DFT results

La3CI6 (P-1); hybrid DFT (HSE06); calculated band-gap energy 0.96 eV
AuSi2P3 (Cmc21); HSEsol; calculated band-gap energy 1.40 eV
PbMg4GeV2O12 (I212121); DFT (r2SCAN); calculated band-gap energy 2.10 eV
Be3AlPSe3 (Pmc21); DD-RSH-CAM with spin-orbit coupling; calculated band-gap energy 3.77 eV
indium gallium nitride (InGa2N3) (Cmc21); hybrid DFT (HSE06); calculated band-gap energy 2.15 eV
Bi3ZnGe3As5O24 (P3); hybrid DFT (HSE06); calculated band-gap energy 3.73 eV
Sr3PbHf4Ge4O20 (C2); hybrid DFT (HSE06); calculated band-gap energy 5.11 eV
Pb2Si3O6(TeO3)2 (P213); DFT (r2SCAN); calculated band-gap energy 4.24 eV